First-principles data

With r²SCAN, we obtain for a (100)-oriented surface of Cu6TaO8 (I422) a surface energy σ of 0.5 J/m².

Calculations on a (331)-oriented surface of Heusler CeAu2In with GGA-PBEsol yield a surface energy σ of 1.1 J/m².

Calculations on a (100)-oriented surface of zircon-type terbium orthoarsenate with r²SCAN yield a surface energy σ of 0.7 J/m².

With r²SCAN, we obtain for the (131) surface of Ho3GaS6 (Cmc21) a surface energy σ of 0.7 J/m².

With r²SCAN, we obtain for a (001)-oriented surface of Li4PdSn (Cmcm) a surface energy σ of 0.8 J/m².

With r²SCAN+rVV10, we obtain for a (11-1)-oriented surface of BaBS3 (P2_1/c) a surface energy σ of 0.5 J/m².

With r²SCAN, we obtain for a (10-12)-oriented surface of Er2Zr3Sn4 (P6_3/mcm) a surface energy σ of 1.2 J/m².

With r²SCAN, we obtain for a (111)-oriented surface of Ca4Ni2CuC5 (C2/m) (no spin) a surface energy σ of 0.9 J/m².

With r²SCAN, we obtain for a (0001)-oriented surface of ZnMn4S8 (R-3m) a surface energy σ of 0.3 J/m².

With r²SCAN, we obtain for a (100)-oriented surface of Sr2Ir3O8 (C2/m) a surface energy σ of 0.9 J/m².

With r²SCAN, we obtain for the (101) surface of Cu2GaTe3 (Cc) a surface energy σ of 0.4 J/m².

Calculations on the (151) surface of HfGaGe (Cmcm) with r²SCAN yield a surface energy σ of 1.3 J/m².

With r²SCAN+rVV10, we obtain for a (110)-oriented surface of Mg3HgTe4 (I-42m) a surface energy σ of 0.4 J/m².

Calculations on a (20-1)-oriented surface of Sr2AgIn3 (Cm) with r²SCAN yield a surface energy σ of 0.5 J/m².

With r²SCAN, we obtain for the (001) surface of Zn16Ti7SiO32 (C2/m) a surface energy σ of 1.2 J/m².

Calculations on a (100)-oriented surface of FeSi-type AuBe with r²SCAN yield a surface energy σ of 1.1 J/m².